Computed values

compound	space group	functional	remark	highest optical phonon frequency at Γ [cm⁻¹]
HfV3SiC2	Cmcm	MACE-MPA-0 (machine-learned potential)	without LO-TO splitting	558